Computed values

Formula  Symmetry  Case  Theory  Result
Ba2Sc8Pd6CuSb8S2  P-4m2  -  r2SCAN  computed band gap 0.00 eV
ordered OsSiTe0.5Se0.5  P2_1  -  PBEsol  computed minimum vertical gap between the valence and conduction bands 0.83 eV
Cu3Cd2Zn2GaAl2Te8Se2  C2  -  r2SCAN  rigidity modulus 24 GPa; Young's modulus 62 GPa
ScSiTe3  R-3  (0001) face  r2SCAN+rVV10  VBM depth below vacuum 5.67 eV